DFT results

Formula  Space group  System  Theory  Result  measured
ZrTi2PdSi4  No. 6  -  PBEsol  lattice constant a 5.065 Å; lattice parameter b 3.715 Å; lattice parameter c 6.486 Å; crystallographic density D_x 5.526 g/cm³; mean nearest-neighbour distance 2.494 Å; ∠(a, c) of the conventional cell 92.41 deg  -
VTe2  -  2D sheet, two layers, turned 180°, Te over V  rev-vdW-DF2  lattice constant a 3.576 Å; mean nearest-neighbour distance 2.704 Å; thickness excluding van der Waals radii 10.35 Å; centre-to-centre interlayer spacing 6.845 Å  -
Co3Ir  No. 194  -  PBE  lattice constant a 5.136 Å; lattice parameter c 4.124 Å; crystallographic density D_x 13.01 g/cm³; mean nearest-neighbour distance 2.524 Å; average bond length from Ir to its 12 closest atoms 2.563 Å  -
Pt3Sb  No. 139  -  PBE  lattice constant a 3.987 Å; lattice parameter c 17.32 Å; crystallographic density D_x 17.06 g/cm³; mean nearest-neighbour distance 2.806 Å; average bond length from Sb to its 12 closest atoms 2.912 Å  a = 3.94, c = 16.96 Å (D023)
MoSSe  -  2D sheet, two layers, parallel, S over a hollow  PBE+D3(BJ)  lattice constant a 3.215 Å; mean nearest-neighbour distance 2.446 Å; thickness excluding van der Waals radii 9.457 Å; centre-to-centre interlayer spacing 6.215 Å  -
C15 MgZn2  No. 227  -  PBE  lattice constant a 7.375 Å; crystallographic density D_x 5.135 g/cm³; mean nearest-neighbour distance 2.757 Å; average bond length from Mg to its 16 closest atoms 3.092 Å  MgZn2 (η', distorted Ni2In (B8_2) type, P21/m): density 4.34 g/cm³ (density from lattice constants, precipitate in Al-Zn-Mg alloy, electron diffraction)
ScBiSe2Te  -  2D sheet, two layers, parallel, Te over Sc  PBE+D3(BJ)  lattice constant a 4.046 Å; mean nearest-neighbour distance 2.825 Å; thickness excluding van der Waals radii 16.54 Å; centre-to-centre interlayer spacing 9.768 Å  -
SrPd2AsSb  I4mm  -  PBE  lattice constant a 4.565 Å; lattice parameter c 10.73 Å; crystallographic density D_x 7.384 g/cm³; mean nearest-neighbour distance 2.764 Å; average bond length from Sb to its 5 closest atoms 2.702 Å  -
Bi2Te3  -  sheet, two layers, parallel, Te over a deeper Te  PBE+D3(BJ)  lattice constant a 4.356 Å; mean nearest-neighbour distance 3.093 Å; thickness excluding van der Waals radii 17.71 Å; centre-to-centre interlayer spacing 10.16 Å  -
ordered In0.5Ga0.5N  No. 156  -  PBEsol  lattice constant a 3.351 Å; lattice parameter c 5.493 Å; crystallographic density D_x 6.609 g/cm³; mean nearest-neighbour distance 1.993 Å; average bond length from Ga to its 4 closest atoms 1.998 Å  -
ordered WSe1.75S0.25  No. 8  -  PBE+D3(BJ)  lattice constant a 26.07 Å; lattice parameter b 3.264 Å; lattice parameter c 5.652 Å; crystallographic density D_x 9.336 g/cm³; mean nearest-neighbour distance 2.503 Å; ∠(a, c) of the conventional cell 102.5 deg  -
CsCl-type LiMg  -  -  PBE  lattice constant a 3.433 Å; crystallographic density D_x 1.283 g/cm³; mean nearest-neighbour distance 2.973 Å; average bond length from Mg to its 8 closest atoms 2.973 Å  -